Calculated properties

r2SCAN gives orthorhombic magnesium ruthenium silicide (MgRu2Si) [Cmcm] a net magnetic moment of 0.00 μB/atom.

r2SCAN gives tetragonal CuBa2O2Se [P4/mmm] a largest atomic moment of 0.47 μB, a magnetisation of 0.00 T and a lead of parallel spins over the best other order of -47 meV per magnetic atom.

r2SCAN+rVV10 with HSE06 band edges predicts that an InOBr/PtTeSe van der Waals heterostructure (remark: this method failed a lab check: barrier for holes) has a hole barrier from the lower sheet into the upper of 2.27 eV.

r2SCAN+rVV10 predicts that a hexagonal MgTe (10-10)/hexagonal MoSe2 (0001) stack, fit 2 has a work of separation of 0.205 J/m², a shortest distance across of 3.29 Å and an interface dipole of 0.412 eV.